Simulation summary

formula & symmetry & method & result \\
\hline
CuGaO$_{4}$Sn$_{2}$ & C2/m & DFT-PBEsol & incompressibility 70 GPa \\
CdSiSr$_{2}$ & Amm2 & DFT-PBEsol & min. optical phonon freq. at Γ (imag. as negative) 80.98 cm⁻¹ \\